Within GGA-PBE, Zr2Fe3Ge [P63/mmc] is found to have a computed gap between filled and empty bands at the mesh's k-points, which can be wider than the band gap (0 if under 0.1 eV) of 0.00 eV.
Within GGA-PBE, Tm2Ho2HfNi15 [P4/mmm] (remark: 4f levels left out) is found to have a computed gap between filled and empty bands at the mesh's k-points, which can be wider than the band gap (0 if under 0.1 eV) of 0.00 eV.
KNaMn2O3 [P212121] was studied in r²SCAN, where its computed gap between filled and empty bands at the mesh's k-points, which can be wider than the band gap (0 if under 0.1 eV) equals 1.15 eV.
Within GGA-PBE, HoCo2Ga2 [Fddd] (remark: 4f levels left out) is found to have a computed gap between filled and empty bands at the mesh's k-points, which can be wider than the band gap (0 if under 0.1 eV) of 0.00 eV.
Ta4Nb2Ni7 [R-3m] was studied in GGA-PBE, where its computed gap between filled and empty bands at the mesh's k-points, which can be wider than the band gap (0 if under 0.1 eV) equals 0.00 eV.
Mg4Co6O13 [Fmm2] was studied in PBE+U, where its computed gap between filled and empty bands at the mesh's k-points, which can be wider than the band gap (0 if under 0.1 eV) equals 1.13 eV.
CaCoGe2 [Immm] was studied in GGA-PBE, where its computed gap between filled and empty bands at the mesh's k-points, which can be wider than the band gap (0 if under 0.1 eV) equals 0.00 eV.
NiAl4O7 [Cmcm] was studied in PBE+U, where its computed gap between filled and empty bands at the mesh's k-points, which can be wider than the band gap (0 if under 0.1 eV) equals 3.55 eV.
KSrFeO3 [Cmce] was studied in r²SCAN, where its computed gap between filled and empty bands at the mesh's k-points, which can be wider than the band gap (0 if under 0.1 eV) equals 2.53 eV.
LiPbCoF6 [P321] was studied in r²SCAN, where its computed gap between filled and empty bands at the mesh's k-points, which can be wider than the band gap (0 if under 0.1 eV) equals 0.85 eV.
Within PBE+U, EuNi9As5 [P63/mmc] is found to have a computed gap between filled and empty bands at the mesh's k-points, which can be wider than the band gap (0 if under 0.1 eV) of 0.00 eV.
Within PBE+U, Sr3V2TlO8 [Aem2] is found to have a computed gap between filled and empty bands at the mesh's k-points, which can be wider than the band gap (0 if under 0.1 eV) of 0.00 eV.
La2Co6Ge3 [P-62m] was studied in GGA-PBE, where its computed gap between filled and empty bands at the mesh's k-points, which can be wider than the band gap (0 if under 0.1 eV) equals 0.00 eV.
ZrMn9O15 [Cm] was studied in PBE+U, where its computed gap between filled and empty bands at the mesh's k-points, which can be wider than the band gap (0 if under 0.1 eV) equals 0.14 eV.
Within PBE+U, CuPVO4 [P21/c] is found to have a computed gap between filled and empty bands at the mesh's k-points, which can be wider than the band gap (0 if under 0.1 eV) of 1.75 eV.
EuPdIn [Pnma] was studied in PBE+U, where its computed gap between filled and empty bands at the mesh's k-points, which can be wider than the band gap (0 if under 0.1 eV) equals 0.00 eV.
Within PBE+U, Ca3CoNb2O9 [P1] is found to have a computed gap between filled and empty bands at the mesh's k-points, which can be wider than the band gap (0 if under 0.1 eV) of 2.27 eV.
Within PBE+U, Tl2NiF5 [Cmcm] is found to have a computed gap between filled and empty bands at the mesh's k-points, which can be wider than the band gap (0 if under 0.1 eV) of 0.00 eV.
KCr2Ir2O8 [C2/m] was studied in r²SCAN, where its computed gap between filled and empty bands at the mesh's k-points, which can be wider than the band gap (0 if under 0.1 eV) equals 0.00 eV.
G-phase V6Ni16Si7 was studied in GGA-PBE, where its computed gap between filled and empty bands at the mesh's k-points, which can be wider than the band gap (0 if under 0.1 eV) equals 0.00 eV.
BaYNiF7 [C2/c] was studied in PBE+U, where its computed gap between filled and empty bands at the mesh's k-points, which can be wider than the band gap (0 if under 0.1 eV) equals 4.59 eV.
GdNi2GaSi2 [Cmcm] was studied in PBE+U, where its computed gap between filled and empty bands at the mesh's k-points, which can be wider than the band gap (0 if under 0.1 eV) equals 0.00 eV.
CoSnAs6O18 [P1] was studied in PBE+U, where its computed gap between filled and empty bands at the mesh's k-points, which can be wider than the band gap (0 if under 0.1 eV) equals 1.41 eV.
Within r²SCAN, LiCoTaO4 [P4322] is found to have a computed gap between filled and empty bands at the mesh's k-points, which can be wider than the band gap (0 if under 0.1 eV) of 2.02 eV.